WC gives D022 NbAl3 (space group I4/mmm) a N(E) within ~0.2 eV of EF of 0.164 states/eV per atom and an average Fermi velocity of 2.902 10⁵ m/s.
DFT (LDA) predicts that CaAuAg (space group Imm2) has a N(E) within ~0.2 eV of EF of 0.338 states/eV per atom.
DFT (r2SCAN) predicts that NbWGe2Si2 (space group P4mm) has a N(E) within ~0.2 eV of EF of 0.240 states/eV per atom, an intraband plasma frequency ωp (isotropic average) of 3.744 eV, an in-plane Drude plasma frequency of 4.338 eV, a Drude plasma energy ħω_p along the c axis of 2.100 eV, a bulk resistivity × MFP, directional mean of 22.61 10⁻¹⁶ Ω m² and an ab-plane ρ × λ of 16.93 10⁻¹⁶ Ω m².
DFT (LDA) gives Ti2AlN (space group P63/mmc) (-1% uniaxial strain along [1-100]) a N(E) within ~0.2 eV of EF of 0.442 states/eV per atom, a strain-induced change in total energy of 1.254 meV/atom and a uniaxial stress (+ tensile, − compressive) of -3.143 GPa.
SCAN gives Si2Ge3C (space group Imm2) (+1% biaxial strain in the (001) plane, other dimensions held) a N(E) within ~0.2 eV of EF of 0.026 states/eV per atom.
DFT-PBEsol gives LiPd2In (space group Fm-3m) a N(E) within ~0.2 eV of EF of 0.423 states/eV per atom and an average Fermi velocity of 7.328 10⁵ m/s.
HISS predicts that Y2AlSi2 (space group Immm) has a N(E) within ~0.2 eV of EF of 0.341 states/eV per atom.
WC gives CoAl2Si (space group P6_3/mmc) a N(E) within ~0.2 eV of EF of 0.430 states/eV per atom.
DFT-PBEsol gives Ru2CuAl (space group P4/mmm) a N(E) within ~0.2 eV of EF of 0.817 states/eV per atom, an average Fermi velocity of 3.868 10⁵ m/s, a VRH shear modulus G of 109.3 GPa, a VRH Young's modulus of 283.6 GPa, an elastic tensor component C11 of 430.5 GPa and an elastic tensor component C12 of 74.18 GPa.
PBEsol+SOC gives NiPSe (space group Pmn2_1) a N(E) within ~0.2 eV of EF of 0.560 states/eV per atom.
rev-vdW-DF2 predicts that TiTaMnNi (space group F-43m) has a N(E) within ~0.2 eV of EF of 1.105 states/eV per atom and an average Fermi velocity of 2.832 10⁵ m/s.
hybrid DFT (HSE06) predicts that TiNbMoAl (space group P4mm) has a N(E) within ~0.2 eV of EF of 0.295 states/eV per atom, an average Fermi velocity of 2.968 10⁵ m/s, a VRH shear modulus G of 83.51 GPa, a VRH Young's modulus of 214.7 GPa, an elastic tensor component C11 of 296.4 GPa and an elastic tensor component C12 of 112.1 GPa.
MS-B86bl predicts that Zn3STe2 (space group P-3m1) has a N(E) within ~0.2 eV of EF of 0.333 states/eV per atom.
hybrid DFT (HSE06) predicts that SrPtP2 (space group P2/m) has a N(E) within ~0.2 eV of EF of 0.066 states/eV per atom, a VRH shear modulus G of 42.16 GPa, a VRH Young's modulus of 107.2 GPa, a ν_VRH of 0.271, an aggregate compressional wave velocity VP of 4.510 km s⁻¹ and a transverse acoustic velocity vT in polycrystalline form of 2.529 km s⁻¹.
HISS predicts that Mg2PdNi (space group P4/mmm) has a N(E) within ~0.2 eV of EF of 0.248 states/eV per atom.
hybrid DFT (HSE06) gives Mo3Cu2 (space group I4/mmm) a N(E) within ~0.2 eV of EF of 0.646 states/eV per atom.
r2SCAN+D3(BJ)-ATM predicts that BaSrCuZn (space group R3m) (constrained to the BaSrPtZn lattice) has a N(E) within ~0.2 eV of EF of 0.835 states/eV per atom.
SG4 gives BaMgCu (space group P-6m2) a N(E) within ~0.2 eV of EF of 0.653 states/eV per atom, an average Fermi velocity of 5.113 10⁵ m/s, an intraband plasma frequency ωp (isotropic average) of 4.208 eV, an in-plane Drude plasma frequency of 4.567 eV, a Drude plasma energy ħω_p along the c axis of 3.380 eV and a bulk resistivity × MFP, directional mean of 16.93 10⁻¹⁶ Ω m².
DFT (LDA) predicts that ZrMoZn4 (space group F-43m) (+1% (111) biaxial strain, out-of-plane dimension fixed) has a N(E) within ~0.2 eV of EF of 0.491 states/eV per atom, a strain-induced change in total energy of 3.529 meV/atom and an average in-plane stress (tensile positive) of 3.668 GPa.
DFT (r2SCAN) gives Y3ZnAl2 (space group P4/mmm) (on the lattice of Sc3ZnAl2) a N(E) within ~0.2 eV of EF of 0.398 states/eV per atom, an intraband plasma frequency ωp (isotropic average) of 3.087 eV, an in-plane Drude plasma frequency of 3.159 eV, a Drude plasma energy ħω_p along the c axis of 2.938 eV, a bulk resistivity × MFP, directional mean of 23.75 10⁻¹⁶ Ω m² and an ab-plane ρ × λ of 21.89 10⁻¹⁶ Ω m².
WC gives Ni2In3 (space group P-3m1) ((11-20) biaxial strain, ε = +1%) a N(E) within ~0.2 eV of EF of 0.338 states/eV per atom.
vdW-DF2 predicts that CdV2Te4 (space group C2/m) has a N(E) within ~0.2 eV of EF of 0.355 states/eV per atom, a DOS spin polarization near EF of 81.96 % and a maximum atom-resolved spin moment of 2.029 μB.
OFR2 predicts that Zr2PdNiCu2In2 (space group P-4m2) has a N(E) within ~0.2 eV of EF of 0.417 states/eV per atom.
DFT (r2SCAN) predicts that TiTa (space group P2_1/m) has a N(E) within ~0.2 eV of EF of 1.278 states/eV per atom, an average Fermi velocity of 2.732 10⁵ m/s, an intraband plasma frequency ωp (isotropic average) of 4.455 eV and a bulk resistivity × MFP, directional mean of 8.979 10⁻¹⁶ Ω m².